Calculated properties

- gaseous Ru(CO), name: carbonylruthenium: ωB97M-V//ωB97X-D3(BJ) (remark: spin-contaminated) E(anion, optimized) − E(anion, neutral geometry) -0.05 eV